Q: What does ωB97M-V/SMD//B3LYP-D4 with 12 explicit outer waters give for [WOF2(OH)3]2- in aqueous media (octahedral, spin multiplicity 2)?
A: The combined IAO charge of all outer-sphere H2O molecules is -0.59 e.

Q: What does HSE06 at r2SCAN's lattice give for C substituting for Al paired with La substituting for Al in sapphire (aluminium oxide) (charge 0, C1 symmetry, local vibrational mode: the 3rd highest of 3, mainly a stretch of O-C) (remark: its lab check passed, but had no case like this)?
A: The harmonic vibrational frequency is 1000 cm⁻¹.

Task: estimate the HSE06 result for Cu substituting for Ta in ferroelectric lithium tantalate [R3c, no. 161] (using elemental reference phases for the atomic chemical potentials) (remark: a hybrid suits this metal reservoir poorly; not checked against measurements).
Answer: E_form at the VBM (q = -3) 18.09 eV and E_form at the VBM (q = -4) 22.70 eV

Task: estimate the r²SCAN result for an O vacancy holding two H (charge 0) in amorphous In-Ga-Zn oxide (In:Ga:Zn = 1:2:1) (remark: not checked against measurements; a learned potential made the glass; with the core hole its sign may differ; some sites include a lasting rearrangement of the glass).
Answer: initial-state O 1s binding energy shift (averaged over O atoms within 4 Å of the defect, relative to the same atoms in the defect-free structure, mean of 8 sites) 0.01 eV, initial-state chemical shift of the O 1s binding energy (average for neighbouring O atoms up to 4 Å from the defect, relative to their own defect-free values, lower end of the range over 8 sites) -0.06 eV, initial-state O 1s binding energy shift (averaged over O atoms within 4 Å of the defect, relative to the same atoms in the defect-free structure, maximum of 8 sites) 0.08 eV and 1σ spread over 8 sites of the initial-state O 1s core-level shift, site-averaged over O atoms within 4 Å of the defect, relative to those atoms without the defect 0.05 eV

Q: What does RPBE//rev-vdW-DF2 give for the formation of Mo(HI)NI* from Mo(NH)I2* on the Mo/N-terminated (001) surface of β-Mo2N (remark: this method puts whole depositions too far uphill; the program warned about an electronic state)?
A: The reaction energy with each species adsorbed separately is 2.34 eV.

Task: estimate the binary-encounter-Bethe (BEB) theory on G0W0 levels//ωB97X-D3(BJ) result for gaseous PtO(OH)2 (name: dihydroxooxoplatinum) (remark: not checked against measurements).
Answer: total electron ionization (EI) cross-section maximum 11.5 Å² and incident electron energy at maximum ionization cross section 90 eV

Q: What does r2SCAN ΔSCF on r2SCAN+rVV10 geometries give for a Cl atom (in BCl2; bonded to B, and to Al of the surface) of the adsorbed product of the step BCl3 → BCl2* + Cl* on bare Al(111) (coverage 0.91 per nm²) (remark: not checked against measurements; the product may have lower forms)?
A: The BE(Cl 2p3/2) + Φ(adsorbate-free surface) − BE(Cl 2p3/2, Cl bonded to B in BCl3 gas) is -3.37 eV, the Cl 2p3/2 BE shift, initial-state part (adsorbate-free surface WF added, reference: Cl bonded to B in gas-phase BCl3) is -0.25 eV and the Cl 2p3/2 BE shift due to final-state effects, referenced to Cl bound to B in BCl3 vapor (WF of the adsorbate-free surface added to the BE) is -3.12 eV.

Task: estimate the ωB97X-D3(BJ) result for the prereaction complex for the ligand exchange TaHF4(g) + BH3(g) → TaH2F3(g) + BH2F(g) (multiplicity: singlet).
Answer: d(B–F) for the bond formed by the reaction 3.01 Å and Mayer bond order for the boron–fluorine bond established in the course of the reaction 0.00

Task: estimate the ωB97M-V/SMD//B3LYP-D4 result for the third intermediate in the aqueous cleavage of the B-N bond of B(NH2)2-NHB(NH2)2 (a cluster model of boron nitride) by acid hydrolysis with H3O⁺ (3 further explicit waters, etchant at 1 mol/L, associative path; at this point: adduct).
Answer: Wiberg bond index (WBI) for the B-N bond to the departing group 0.88, partial charge on the central B from IAO population analysis 0.81 e, net atomic charge of the leaving N from IAO population analysis -0.87 e and B-O WBO (newly formed bond) 0.88

Task: estimate the PBEsol result for interstitial Sb in rhombohedral LaAlO3 [R-3c] (in the lowest form on its migration path) (remark: rough, as the host's stress is far from linear; a rival form or path lies close; not checked against measurements).
Answer: min eig(Pij), elastic dipole tensor, q = +3, EF − E_VBM = 0 (positive for expansion) 32.3 eV, elastic dipole tensor, middle principal component, q = +3, EF at VBM, positive if the defect expands the lattice 34.2 eV and largest principal value of the elastic dipole tensor in charge state +3 with the Fermi level at the VBM (positive for lattice expansion) 55.3 eV

Q: What does r²SCAN give for nickel monoaluminide [Pm-3m, no. 221] (stretched along [100] with all other stress components relaxed to a constant 2 GPa hydrostatic tension, stress and strain in excess of their hydrostatic values)?
A: The smallest Christoffel matrix eigenvalue ρv² over all directions at 35% tensile strain is 10.0 GPa and the smallest Christoffel matrix eigenvalue ρv² over all directions at 37.5% tensile strain is 1.6 GPa.

Q: What does ωB97X-D3(BJ) give for the reactant complex for gas-phase oxidative addition of HBr to Ru(CO)3 to give RuHBr(CO)3 (multiplicity: singlet)?
A: The S − S(separated reactants) at 298 K and 1 bar is -132.2 J/(mol K) and the Hirshfeld group charge Q of the atoms originating from the first reactant is -0.22 e.